DFT results

When vanadium incorporated on the Si sublattice neighboring a Si antisite on the C site in 4H-SiC (P6_3mc, no. 186) (4H polytype, charge +2, spin 1/2, on the hexagonal site of C and the hexagonal site of Si, about Cs symmetry, nucleus: C with 4 Si at 1.84 to 1.89 Å, 3.68 Å from the atom with the most spin, mean of 2 alike) is calculated with HSE, the isotropic ¹³C hyperfine coupling a is 3.84 MHz, the axial ¹³C hyperfine coupling b (A∥ = a + 2b) is 0.79 MHz, the net spin on the atom (in its Voronoi cell) is 0.003 electrons, the net s spin on the atom (in its PAW sphere) is 0.001 electrons and the net p spin on the atom (in its PAW sphere) is 0.002 electrons.